Simulation summary

V2Fe3C2 (space group C2/c, #15) was studied in DFT (PBE), where its a equals 11.72 Å, its lattice constant b equals 4.435 Å, its c equals 5.157 Å and its cell angle beta (conventional cell) equals 97.50 degrees.
Within DFT (PBEsol), InAlO3 (space group P63/mmc, #194) (+1% biaxial strain parallel to (0001)) is found to have an a of 3.287 Å, a c of 11.79 Å, a theoretical density of 5.713 g/cm³, an average distance from each atom to its closest neighbor of 1.941 Å, a shortest O–neighbor distance in the first coordination shell of 1.876 Å and a longest O–X distance (X = first-shell neighbor) of 1.898 Å.